{"formula": "TaCr2", "sg": "I41/amd", "xc": "LAK", "theoretical bandgap [eV]": 0.00}
{"formula": "FeCoNi3", "sg": "R3m", "xc": "PBEsol", "theoretical bandgap [eV]": 0.00}
{"formula": "Zn3Se2Te", "sg": "F222", "xc": "evGW0@r²SCAN", "theoretical bandgap [eV]": 2.47}
{"formula": "niobium diphosphide", "sg": "P-1", "xc": "PBEsol", "theoretical bandgap [eV]": 0.00}
{"formula": "CrCo3", "sg": "P6_3/mmc", "case": "(0001) slab, 7.8 Å thick", "xc": "r2SCAN", "remark": "doubtful", "theoretical bandgap [eV]": 0.00}
{"formula": "MgGaNO", "sg": "Pca2_1", "case": "(100) slab, 14.0 Å thick", "xc": "HISS", "theoretical bandgap [eV]": 3.58}
{"formula": "Na2Li2CaBi2", "sg": "R-3m", "case": "(11-20) surface, 4.9 Å film", "xc": "HSE06", "theoretical bandgap [eV]": 0.79}
{"formula": "Pt2CuGa", "sg": "I4/mmm", "case": "(100) slab, 9.9 Å thick", "xc": "HSE06", "theoretical bandgap [eV]": 0.00}
{"formula": "AgNiO2", "sg": "C2/c", "case": "(001) surface, 7.4 Å film", "xc": "HSE06", "theoretical bandgap [eV]": 1.23}
{"formula": "Hf4CoP", "sg": "P4/mcc", "case": "(101) surface, 8.1 Å film", "xc": "SOGGA", "theoretical bandgap [eV]": 0.00}
{"formula": "Sc5Al3", "sg": "I4/mmm", "case": "(100) slab, 8.7 Å thick", "xc": "r2SCAN", "theoretical bandgap [eV]": 0.00}
{"formula": "silver antimony sulfide", "sg": "P2/c", "measured": "AgSbS2 (phase not stated): band gap = 1.73 eV", "xc": "HSEsol", "theoretical bandgap [eV]": 1.27}